| Crystal | Space group | System | Method | Remark | Result |
|---|---|---|---|---|---|
| (0 1 0)-oriented Nb₃W surface | Pmma, orthorhombic | - | r²SCAN | - | surface energy 2.52 J/m2 |
| (1 0 1)-oriented Ag₂ZnGeTe₄ surface | I4̄, tetragonal | - | r²SCAN+rVV10 | - | surface energy 0.41 J/m2 |
| InSbO₄ | P2₁/c, monoclinic | temperature: 300, bands: hse06, carriers: electrons, doping: 19 | strained cells' stresses (r²SCAN) | - | longitudinal modulus, as AMSET was given it 311 GPa |
| beta-SnS | Cmcm | - | rev-vdW-DF2 | - | magnetic moment 0.00 μB/atom |
| MgZn₂Al₂Ge₂ | P3̄m1, trigonal | - | PBEsol, from the Fermi surface | - | mean plasma frequency 4.28 eV |
| TmBiO3 | R-3 | - | HSE | 4f levels left out | calculated band gap 3.95 eV |
| RbTlGa₂Te₃ | C2/m, monoclinic | - | r²SCAN+rVV10 | - | formation energy -0.60 eV/atom |
| (0 1 0)-oriented Ta₇Re₄B₄ surface | Immm, orthorhombic | - | r²SCAN | - | surface energy 3.96 J/m2 |